First-principles data

crystal & method & ratio of bulk to shear moduli (K/G) & compressional wave velocity [km s⁻¹] & shear sound velocity [km s⁻¹] & average elastic wave velocity v$_{m}$ [km s⁻¹] & Θ$_{D}$ [K] & κ$_{min}$ [W m⁻¹ K⁻¹] \\
\hline
CuAu-ordered In$_{0.5}$Ga$_{0.5}$P & r2SCAN & 1.76 & 5.49 & 3.12 & 3.47 & 364 & 0.81 \\